Computed values

formula	case	method	remark	⁶⁷Zn quadrupole coupling constant (C_Q) [MHz]
amorphous ternary oxide containing gallium and zinc in a mole ratio of 1 to 5	Zn atom (bonded to 3 O; to 4 O without the defect; 1.61 Å from the defect) at an O vacancy with one H 2.5 Å away (charge -1; as H on metal; the missing O was bonded to 1 Ga and 3 Zn; the metals nearest to the vacant site are Ga at 1.6 Å, Zn at 1.6 Å, Zn at 1.7 Å, Zn at 2.5 Å and Ga at 3.2 Å)	HSE06 on r2SCAN geometries	such values missed their lab check; a learned potential made the glass; metals trap two of the electrons, and in HSE06 such forms are almost never as stable as charge +1	32.0